First-principles data

| Compound | Symmetry | Method | Modulus of elasticity in shear [GPa] | Elastic modulus (E) [GPa] |
|---|---|---|---|---|
| Mn3B2 | P4/mbm | r2SCAN meta-GGA | 173 | 421 |
| Zr27PTe26 | P-6m2, #187 | r2SCAN meta-GGA | 63 | 156 |